First-principles data

## Ti3OsIr (space group No. 107)
r²SCAN results
shear modulus: 110 GPa
Young's modulus: 283 GPa

## NiAs-type vanadium monotelluride (10-10)
r2SCAN+rVV10 results
surface energy: 1.0 J/m2

## CrSn3P4 (space group No. 123)
r2SCAN+rVV10 results
volume: 20 Å³/atom

## Ba3Cu2Ga (space group No. 11)
r²SCAN results
net magnetic moment: 0.0 μB/atom

## 1T-manganese ditelluride
HSE06+D3 results
net magnetic moment: 1.1 μB/atom

## RbSrBi6 (space group No. 225)
r2SCAN+rVV10 results
shear modulus: 14.6 GPa
Young's modulus: 39.4 GPa

## Na2CoAlO4 (space group P2/c)
r²SCAN results
net magnetic moment: 0.0 μB/atom

## Sr2Nb5O9 (space group No. 123)
r²SCAN results
density: 6.28 g/cm³
energy above competing phases: 17 meV/atom
cohesive energy: 6.62 eV/atom
states at Fermi level: 0.15 per eV per atom

## InWO4 (space group Cmmm)
r2SCAN+U results
formation energy: -2.1 eV/atom

## NiFeHTeO6 (space group No. 4)
r2SCAN+U results
volume: 10 Å³/atom

## Y2Cr2S5 (space group R-3m)
r2SCAN+rVV10 results
calculated band gap: 0.0 eV

## Cr3Ni3Pd (space group No. 57)
r²SCAN results
volume: 12 Å³/atom

## ScFe (110) (space group No. 140)
PBEsol results
surface energy: 1.6 J/m2

## aluminum monofluoride (space group No. 107)
r²SCAN results
density: 2.40 g/cm³
energy above competing phases: 356 meV/atom
cohesive energy: 4.46 eV/atom
states at Fermi level: 0.16 per eV per atom

## TiVMoSe5 (space group No. 11)
r2SCAN+rVV10 results
largest atomic moment: 2.09 μB
magnetisation: 0.00 T
size of the spin polarisation at Fermi level: 0.00 %
lead of parallel spins over the best other order: -126 meV per magnetic atom

## LaMnN2 (space group No. 59)
r²SCAN results
formation energy: -1.1 eV/atom